DFT results

We ran GGA-PBEsol on wurtzite AlN with B on 16.7% of the cation sites ((0001) film at -1% biaxial strain, one quasi-random Al40B8N48 cell) (remark: not checked against measurements) and found that its longitudinal acoustic velocity along c (open circuit) is 11.09 km s⁻¹.

We ran GGA-PBEsol on Sc-doped wurtzite AlN with Sc on 4.17% of cation sites (stress-free, one quasi-random Al46Sc2N48 cell) and found that its longitudinal acoustic velocity along c (open circuit) is 10.50 km s⁻¹.

When Sc-doped wurtzite GaN with Sc on 8.33% of cation sites ((0001) film at +1% biaxial strain, one quasi-random Ga44Sc4N48 cell) is calculated with GGA-PBEsol (remark: not checked against measurements), the longitudinal acoustic velocity along c (open circuit) is 7.52 km s⁻¹.

We ran LDA on wurtzite Al0.67Sc0.33N with Zn on 8.33% of the cation sites and Ti on 8.33% of the cation sites (stress-free, one quasi-random Al24Sc16Ti4Zn4N48 cell) and found that its longitudinal acoustic velocity along c (open circuit) is 7.64 km s⁻¹.

When wurtzite ZnO alloyed with Li and Ga at 25% and 25% of the cation sites, respectively (stress-free, one quasi-random Zn24Li12Ga12O48 cell) is calculated with r2SCAN+rVV10 (remark: not checked against measurements), the longitudinal acoustic velocity along c (open circuit) is 6.26 km s⁻¹.

When Be-doped wurtzite ZnO with Be on 41.7% of cation sites (stress-free, one quasi-random Zn28Be20O48 cell) is calculated with r²SCAN (remark: not checked against measurements), the longitudinal acoustic velocity along c (open circuit) is 7.45 km s⁻¹.

When wurtzite GaN alloyed with Ca and Zr at 12.5% and 12.5% of the cation sites, respectively (stress-free, one quasi-random Ga36Ca6Zr6N48 cell) is calculated with LDA (remark: not checked against measurements), the longitudinal acoustic velocity along c (open circuit) is 6.82 km s⁻¹.

When wurtzite GaN alloyed with Zn and Si at 8.33% and 8.33% of the cation sites, respectively ((0001) film at 0% biaxial strain, one quasi-random Ga40Zn4Si4N48 cell) is calculated with GGA-PBEsol (remark: not checked against measurements), the longitudinal acoustic velocity along c (open circuit) is 8.00 km s⁻¹.

We ran r²SCAN on wurtzite Al0.67Sc0.33N with Ca on 8.33% of the cation sites and O on 8.33% of the anion sites (stress-free, one quasi-random Al28Sc16Ca4N44O4 cell) and found that its longitudinal acoustic velocity along c (open circuit) is 8.59 km s⁻¹.

We ran r2SCAN+rVV10 on Ga-doped wurtzite Al0.67Sc0.33N with Ga on 33.3% of cation sites (stress-free, one quasi-random Sc16Al16Ga16N48 cell) and found that its longitudinal acoustic velocity along c (open circuit) is 7.83 km s⁻¹.

When Y-doped wurtzite GaN with Y on 8.33% of cation sites ((0001) film at -1% biaxial strain, one quasi-random Ga44Y4N48 cell) is calculated with GGA-PBEsol (remark: not checked against measurements), the longitudinal acoustic velocity along c (open circuit) is 7.47 km s⁻¹.

When Mg-doped wurtzite ZnO with Mg on 41.7% of cation sites (stress-free, one quasi-random Zn28Mg20O48 cell) is calculated with GGA-PBEsol (remark: not checked against measurements), the longitudinal acoustic velocity along c (open circuit) is 6.80 km s⁻¹.

We ran LDA on In-doped wurtzite AlN with In on 33.3% of cation sites ((0001) film at -1% biaxial strain, one quasi-random Al32In16N48 cell) (remark: not checked against measurements) and found that its longitudinal acoustic velocity along c (open circuit) is 8.55 km s⁻¹.

We ran LDA on Sc-doped wurtzite AlN with Sc on 41.7% of cation sites ((0001) film at +1% biaxial strain, one quasi-random Al28Sc20N48 cell) (remark: not checked against measurements) and found that its longitudinal acoustic velocity along c (open circuit) is 7.96 km s⁻¹.

When wurtzite GaN with Zn on 25% of the cation sites and Hf on 25% of the cation sites (stress-free, one quasi-random Ga24Zn12Hf12N48 cell) is calculated with r2SCAN+rVV10 (remark: not checked against measurements), the longitudinal acoustic velocity along c (open circuit) is 5.81 km s⁻¹.

When Sc-doped wurtzite AlN with Sc on 50% of cation sites ((0001) film at -2% biaxial strain, one quasi-random Al24Sc24N48 cell) is calculated with r2SCAN+rVV10 (remark: not checked against measurements), the longitudinal acoustic velocity along c (open circuit) is 8.07 km s⁻¹.

We ran LDA on wurtzite ZnO alloyed with Na and Al at 16.7% and 16.7% of the cation sites, respectively (stress-free, one quasi-random Zn32Na8Al8O48 cell) (remark: not checked against measurements) and found that its longitudinal acoustic velocity along c (open circuit) is 6.26 km s⁻¹.

When GaN in the B4 (wurtzite) structure (stress-free) is calculated with r2SCAN+rVV10 (remark: not checked against measurements), the longitudinal acoustic velocity along c (open circuit) is 8.17 km s⁻¹.

When Y-doped wurtzite AlN with Y on 33.3% of cation sites ((0001) film at 0% biaxial strain, one quasi-random Al32Y16N48 cell) is calculated with LDA (remark: not checked against measurements), the longitudinal acoustic velocity along c (open circuit) is 7.88 km s⁻¹.

We ran r2SCAN+rVV10 on wurtzite Al0.75Sc0.25N with B on 8.33% of the cation sites ((0001) film at -1% biaxial strain, one quasi-random Al32Sc12B4N48 cell) (remark: not checked against measurements) and found that its longitudinal acoustic velocity along c (open circuit) is 9.55 km s⁻¹.

When wurtzite-structure ZnO with 12.5% cation-site occupancy by aluminum and 6.25% charge-compensating metal-site vacancies (stress-free, one quasi-random Zn39Al6O48 cell) is calculated with HSE06 (remark: not checked against measurements), the longitudinal acoustic velocity along c (open circuit) is 6.30 km s⁻¹.

When La-doped wurtzite AlN with La on 16.7% of cation sites, filling adjacent (0001) planes one after another (stress-free, Al40La8N48 cell) is calculated with LDA, the longitudinal acoustic velocity along c (open circuit) is 8.39 km s⁻¹.

When ZnO in the B4 (wurtzite) structure ((0001) film at +1% biaxial strain) is calculated with GGA-PBEsol (remark: not checked against measurements), the longitudinal acoustic velocity along c (open circuit) is 6.18 km s⁻¹.

We ran r2SCAN+rVV10 on Mg-doped wurtzite ZnO with Mg on 66.7% of cation sites ((0001) film at -3% biaxial strain, one quasi-random Mg32Zn16O48 cell) (remark: not checked against measurements) and found that its longitudinal acoustic velocity along c (open circuit) is 8.17 km s⁻¹.